Task: estimate the RPBE+D3 result for CdAlGaTe4 (space group I-4).
Answer: hole mass (harmonic mean over directions) 0.289 m_e

Task: estimate the PBEsol result for the neutral tin vacancy (V_Sn) (site 2 of 2) in tin monocarbide (space group P6_3mc) (periodic cell with 32 atoms) (remark: doubtful).
Answer: net spin moment of the cell 0.420 μB and largest spin moment on one atom 0.274 μB

Task: estimate the SevenNet-0 (machine-learned potential) result for neutral lithium at an interstitial site (Li_i) in anti-K2NiF4-type Ca4Sb2O (35-atom cell, chemical potentials of the pure elements).
Answer: formation energy -0.34 eV

Task: estimate the PBE result for the neutral tellurium vacancy (V_Te) in a sheet of gallium monotelluride (36-atom simulation cell, biaxially strained in-plane by +2.4%).
Answer: calculated widest gap near the Fermi level 0.375 eV and calculated gap between filled and empty levels 0.375 eV

Q: What does vdW-DF-cx give for lead(II) chromate (space group Cmmm)?
A: The magnetic moment is 0.33 μB/atom.

Task: estimate the PET-OMat-S (machine-learned potential) result for Ni3Sn2Bi2 (001) (space group C2/m) (5.2 Å thick film).
Answer: surface energy 0.25 J/m2

Q: What does PET-OMat-S (machine-learned potential) give for a magnesium-on-indium substitution (Mg_In) (4-fold site) in Pt3In7 (space group Im-3m) (substitution level 1/28)?
A: The substitution energy is -0.49 eV.

Q: What does r²SCAN give for a sulfur-on-nitrogen substitution (S_N) (next to 2 Nb and 4 Ta) in Nb2TaCN2 (space group I4mm) (substitution level 1/10)?
A: The substitution energy is 1.73 eV.

Q: What does HSE06 give for Sr2FeH6 (111) (space group Fm-3m) (17.2 Å thick film) (remark: doubtful)?
A: The ionization potential is 3.78 eV.

Task: estimate the PBE+D3(BJ) result for Sn3PbI8 (space group P-3m1).
Answer: density 5.381 g/cm³, mean distance to the nearest neighbour 3.193 Å, lattice constant a 8.984 Å, lattice constant c 6.969 Å, mean distance from Pb to its 6 nearest neighbours 3.233 Å and mean distance from Sn to its 6 nearest neighbours 3.189 Å

Task: estimate the rev-vdW-DF2 result for ZrTa2C3 (010) (space group Pmmn) (9.1 Å thick film) (remark: doubtful: it includes the strain energy of another functional's geometry).
Answer: surface energy 1.85 J/m2

Task: estimate the LAK result for W2Ta (space group P-3m1).
Answer: density of states within about 0.4 eV of the Fermi level 0.492 states/eV per atom

Task: estimate the PBE+D3(BJ) result for Nb substituting for Hf (site 2 of 4) in Hf2SSeTe2 (space group P3m1) (1 in 12).
Answer: substitution energy 1.28 eV

Task: estimate the r²SCAN result for CoNiAl2 (space group P2_1) (remark: doubtful: it includes the strain energy of another functional's geometry).
Answer: formation energy -0.49 eV/atom

Task: estimate the LDA result for a nickel-on-silicon substitution (Ni_Si) in ditantalum silicide (space group I4/mcm) (substitution level 1/8).
Answer: substitution energy 0.34 eV

Q: What does LDA give for ordered Hf0.5Ti0.5N (110) (space group P4/mmm) (6.5 Å thick film)?
A: The density of states within about 0.2 eV of the Fermi level is 0.441 states/eV per atom.

Task: estimate the PET-MAD-S 1.6 (machine-learned potential) result for an indium-on-silicon substitution (In_Si) in ordered Sn0.25Si0.25Ge0.5 (space group R3m) (substitution level 1/7).
Answer: substitution energy -0.30 eV

Task: estimate the HSEsol result for the (100) surface of Al5P3As2 (space group Imm2) (5.9 Å film).
Answer: calculated smallest direct gap 1.118 eV

Q: What does r²SCAN give for ordered InP0.8As0.2 (100) (space group Imm2) (4.2 Å thick film)?
A: The ionization potential is 5.57 eV.

Task: estimate the PBE result for ordered Ga0.2Al0.8As (space group Imm2).
Answer: lattice constant a 4.062 Å, lattice constant b 20.30 Å and lattice constant c 5.739 Å

Q: What does r²SCAN give for Co3FeNi2P4 (space group Pm)?
A: The magnetic moment is 0.07 μB/atom.

Q: What does LDA give for γ-titanium monoaluminide (101) (9.2 Å thick film)?
A: The work function is 4.51 eV.

Q: What does LAK give for AlPb (space group P4/mmm) (remark: doubtful)?
A: The density of states within about 0.4 eV of the Fermi level is 0.535 states/eV per atom.

Task: estimate the PBE+D3(BJ) result for an atomically thin sheet of WMoS2Se2 (space group Cm) (1 layer thick).
Answer: ionization potential 5.43 eV

Q: What does LDA give for InGaAlSb3 (11-20) (space group P3m1) (6.6 Å thick film)?
A: The ionization potential is 4.79 eV.

Task: estimate the PBE result for a nitrogen-on-oxygen substitution (N_O) in rutile ruthenium oxide (substitution level 1/16) (remark: doubtful: the average over energy may be far from the value at the Fermi level itself, and can even change the other way).
Answer: density of states within about 0.4 eV of the Fermi level 0.639 states/eV per atom

Task: estimate the LDA result for an atomically thin sheet of CrGaS2Br2 (space group Pmm2) (N = 2 layers).
Answer: cleavage energy 0.16 J/m2

Q: What does HSE06@PBE give for a thin (10-10)-oriented layer of aluminium nitride (~8 Å thick, outermost Al replaced by In)?
A: The ionization potential is 5.60 eV.

Q: What does PBE give for a carbon-on-boron substitution (C_B) in dinickel boride (space group I4/mcm) (substitution level 1/8) (remark: doubtful: it includes the strain energy of another functional's geometry)?
A: The substitution energy is 2.26 eV.

Task: estimate the PBE result for CaNiGeH (space group P4/nmm).
Answer: density of states within about 0.4 eV of the Fermi level 0.371 states/eV per atom

Task: estimate the r²SCAN result for the neutral tellurium vacancy (V_Te) (site 2 of 4) in W3MoSe4Te4 (space group Pm) (periodic cell with 24 atoms).
Answer: net spin moment of the cell 0.000 μB and largest spin moment on one atom 0.000 μB

Task: estimate the r²SCAN result for the neutral tantalum vacancy (V_Ta) in a sheet of TaMoSe4 (36-atom cell, chemical potentials of the pure elements) (remark: doubtful: it includes the strain energy of another functional's geometry).
Answer: formation energy 5.49 eV